Computed values

At the DFT (LDA) level, a two-dimensional crystal of ordered In0.5Ga0.5Se (space group P63mc, #186) (2 layers) (remark: doubtful) shows a CBM depth below vacuum of 5.11 eV.

At the r2SCAN+D3(BJ) level, a two-dimensional crystal of Bi3SbTe6 (space group Cm, #8) (2 layers) (remark: doubtful) shows a CBM depth below vacuum of 4.39 eV.

According to rSCAN, the (0001) face of hexagonal-diamond germanium (13.4 Å film, hydrogen-capped) has a CBM depth below vacuum of 4.28 eV.

At the DFT (r2SCAN) level, the (010) surface of Pb5Se2Te3 (space group C2/m) (12.6 Å film) shows a CBM depth below vacuum of 3.40 eV.